Q: What does B2GP-PLYP-D3(BJ)//ωB97X-D3(BJ) give for the gas-phase dissociative electron attachment e⁻ + ZnH(SMe) → Zn(SMe) + H⁻ (remark: not checked against measurements)?
A: The 0 K thermochemical limit for the reaction is 2.70 eV.

Q: What does PBE0-D3(BJ)//ωB97X-D3(BJ) give for the gas-phase dissociative ionization e⁻ + Zr(MeCp)Me → Zr(MeCp) + CH3⁺ + 2 e⁻ (remark: not checked against measurements; a ground state's spin is unsure)?
A: The 0 K thermochemical limit for the reaction is 12.95 eV.

Q: What does ωB97M-V//ωB97X-D3(BJ) give for the gas-phase dissociative ionization e⁻ + BMe2(OAc) → BMe2 + OAc⁺ (rearranged) + 2 e⁻ (remark: not checked against measurements)?
A: The 0 K thermochemical limit for the reaction is 13.44 eV.

Task: estimate the ωB97M-V//ωB97X-D3(BJ) result for the gas-phase dissociative ionization e⁻ + InEtCl2 → InCl2⁺ + C2H5 + 2 e⁻ (remark: not checked against measurements).
Answer: 0 K thermochemical limit for the reaction 10.60 eV

Q: What does ωB97M-V//ωB97X-D3(BJ) give for electron-impact dissociative attachment of SnHCl2 gas forming SnCl2 and H⁻ (remark: not checked against measurements)?
A: The 0 K thermochemical limit for the reaction is 0.28 eV.

Q: What does PBE0-D3(BJ)//ωB97X-D3(BJ) give for the gas-phase dissociative electron attachment e⁻ + AlMe2(CH2tBu) → AlMe(CH2tBu) + CH3⁻ (remark: not checked against measurements)?
A: The 0 K thermochemical limit for the reaction is 3.42 eV.

Q: What does PBE0-D3(BJ)//ωB97X-D3(BJ) give for the gas-phase dissociative ionization e⁻ + SiMe2(NHSiMe3) → SiMe2 + NHSiMe3⁺ (rearranged) + 2 e⁻ (remark: not checked against measurements)?
A: The 0 K thermochemical limit for the reaction is 9.44 eV.

Task: estimate the CCSD(T)//ωB97X-D3(BJ) result for the gas-phase dissociative electron attachment e⁻ + AlH(OiPr) → AlH⁻ + OiPr (remark: not checked against measurements).
Answer: 0 K thermochemical limit for the reaction 3.32 eV

Task: estimate the B2GP-PLYP-D3(BJ)//ωB97X-D3(BJ) result for the reaction MnI(CO)4(g) + e⁻ → MnI(CO)3(g) + CO⁺(g) + 2e⁻ (remark: not checked against measurements; a ground state's spin is unsure).
Answer: 0 K thermochemical limit for the reaction 15.49 eV

Q: What does CCSD(T)//ωB97X-D3(BJ) give for SiH(NH2)2⁺ formation from gas-phase SiH2(NH2)2 (e⁻ + SiH2(NH2)2 → SiH(NH2)2⁺ + H + 2e⁻) (remark: not checked against measurements)?
A: The 0 K thermochemical limit for the reaction is 9.82 eV.

Q: What does B2GP-PLYP-D3(BJ)//ωB97X-D3(BJ) give for the gas-phase dissociative ionization e⁻ + HfEtCl → HfCl⁺ + C2H5 + 2 e⁻ (remark: not checked against measurements; the spin-orbit correction may lower a closed shell slightly too much)?
A: The 0 K thermochemical limit for the reaction is 9.92 eV.

Q: What does CCSD(T)//ωB97X-D3(BJ) give for dissociative electron capture by gaseous RuI(CO) to give Ru(CO)⁻ and atomic iodine (remark: not checked against measurements; includes a large, rough spin-orbit shift; a ground state's spin is unsure; spin-contaminated)?
A: The 0 K thermochemical limit for the reaction is 1.17 eV.

Q: What does PBE0-D3(BJ)//ωB97X-D3(BJ) give for the gas-phase dissociative ionization e⁻ + AlH(NMe3) → AlH⁺ + NMe3 + 2 e⁻ (remark: not checked against measurements)?
A: The 0 K thermochemical limit for the reaction is 8.88 eV.

Task: estimate the ωB97M-V//ωB97X-D3(BJ) result for the gas-phase electron-impact dissociative ionization e + HfO(OH)2 → HfO(OH)⁺ + OH + 2e (remark: not checked against measurements).
Answer: 0 K thermochemical limit for the reaction 12.45 eV

Q: What does B2GP-PLYP-D3(BJ)//ωB97X-D3(BJ) give for the gas-phase dissociative ionization e⁻ + InMe3(OMe2) → InMe2(OMe2) + CH3⁺ + 2 e⁻ (remark: not checked against measurements)?
A: The 0 K thermochemical limit for the reaction is 12.54 eV.

Task: estimate the CCSD(T)//ωB97X-D3(BJ) result for the gas-phase dissociative electron attachment e⁻ + SnH2(OMe)2 → SnH2(OMe)⁻ + OCH3 (remark: not checked against measurements).
Answer: 0 K thermochemical limit for the reaction 1.25 eV

Q: What does ωB97M-V//ωB97X-D3(BJ) give for the gas-phase dissociative electron attachment e⁻ + SnH3(tBu) → SnH3 + tBu⁻ (remark: not checked against measurements)?
A: The 0 K thermochemical limit for the reaction is 2.62 eV.

Task: estimate the ωB97M-V//ωB97X-D3(BJ) result for VCl2(NCO)⁺ formation from gas-phase VCl3(NCO) (e⁻ + VCl3(NCO) → VCl2(NCO)⁺ + Cl + 2e⁻) (remark: not checked against measurements).
Answer: 0 K thermochemical limit for the reaction 12.09 eV

Task: estimate the B2GP-PLYP-D3(BJ)//ωB97X-D3(BJ) result for the gas-phase dissociative electron attachment e⁻ + BMe3(AsH3) → BMe2(AsH3) + CH3⁻ (remark: not checked against measurements).
Answer: 0 K thermochemical limit for the reaction 3.96 eV

Task: estimate the r2SCAN-D4//ωB97X-D3(BJ) result for the capture of a free electron by vapor-phase Fe(CO)3(NH3) with dissociation to Fe(CO)3⁻ + NH3 (remark: not checked against measurements; a ground state's spin is unsure).
Answer: 0 K thermochemical limit for the reaction -0.58 eV

Task: estimate the CCSD(T)//ωB97X-D3(BJ) result for GaH(AsH3)⁺ formation from gas-phase GaH2(AsH3) (e⁻ + GaH2(AsH3) → GaH(AsH3)⁺ + H + 2e⁻) (remark: not checked against measurements).
Answer: 0 K thermochemical limit for the reaction 9.29 eV

Task: estimate the CCSD(T)//ωB97X-D3(BJ) result for the gas-phase dissociative ionization e⁻ + CH3CF2 → CH3CF⁺ + F + 2 e⁻ (parent molecule: 1,1-difluoroethyl radical) (remark: not checked against measurements).
Answer: 0 K thermochemical limit for the reaction 13.62 eV

Q: What does B2GP-PLYP-D3(BJ)//ωB97X-D3(BJ) give for the gas-phase ion-pair formation e⁻ + ZnCl(hmds) → Zn(hmds)⁺ + Cl⁻ + e⁻ (hmds: bis(trimethylsilyl)amido) (remark: not checked against measurements)?
A: The 0 K thermochemical limit for the reaction is 8.40 eV.

Task: estimate the r2SCAN-D4//ωB97X-D3(BJ) result for the gas-phase dissociative ionization e⁻ + Ir(MeCp)(C4H6) → Ir(C4H6)⁺ + MeCp + 2 e⁻ (ligand: butadiene) (remark: not checked against measurements).
Answer: 0 K thermochemical limit for the reaction 11.61 eV

Task: estimate the B2GP-PLYP-D3(BJ)//ωB97X-D3(BJ) result for dissociative electron capture by gaseous C4H2 to give CHCCC⁻ and atomic hydrogen (parent molecule: butadiyne) (remark: not checked against measurements).
Answer: 0 K thermochemical limit for the reaction 2.09 eV

Task: estimate the B2GP-PLYP-D3(BJ)//ωB97X-D3(BJ) result for the formation of the AlCl2⁺/CF3⁻ ion pair in electron collisions with free Al(CF3)Cl2 molecules (remark: not checked against measurements).
Answer: 0 K thermochemical limit for the reaction 9.34 eV

Q: What does r2SCAN-D4//ωB97X-D3(BJ) give for Cl⁺ fragment ion production via e⁻ + Hf(CF3)Cl3 → Hf(CF3)Cl2 + Cl⁺ + 2e⁻ in the gas phase (remark: not checked against measurements)?
A: The 0 K thermochemical limit for the reaction is 18.46 eV.

Task: estimate the ωB97M-V//ωB97X-D3(BJ) result for the gas-phase dissociative ionization e⁻ + WF6(SMe2) → WF5(SMe2) + F⁺ + 2 e⁻ (remark: not checked against measurements).
Answer: 0 K thermochemical limit for the reaction 21.21 eV

Task: estimate the CCSD(T)//ωB97X-D3(BJ) result for SbF⁺ formation from gas-phase SbF2 (e⁻ + SbF2 → SbF⁺ + F + 2e⁻) (remark: not checked against measurements).
Answer: 0 K thermochemical limit for the reaction 13.11 eV

Task: estimate the PBE0-D3(BJ)//ωB97X-D3(BJ) result for the formation of the CoF⁺/NH2⁻ ion pair in electron collisions with free CoF(NH2) molecules (remark: not checked against measurements).
Answer: 0 K thermochemical limit for the reaction 11.62 eV

Q: What does PBE0-D3(BJ)//ωB97X-D3(BJ) give for the gas-phase dissociative ionization e⁻ + Hdmpd → dmpd + H⁺ + 2 e⁻ (parent molecule: 2,4-dimethyl-1,3-pentadiene, dmpd: 2,4-dimethylpentadienyl radical)?
A: The 0 K thermochemical limit for the reaction is 17.00 eV.

Q: What does PBE0-D3(BJ)//ωB97X-D3(BJ) give for Mo(CO)3(OH2)⁻ formation from gaseous Mo(CO)4(OH2) by electron-induced dipolar dissociation with loss of CO⁺ (remark: not checked against measurements)?
A: The 0 K thermochemical limit for the reaction is 14.65 eV.